Calculations on the (101) surface of CuAl2-type CrSb2 (d_slab = 8.6 Å) with DFT-PBE yield a work function of 4.3 eV.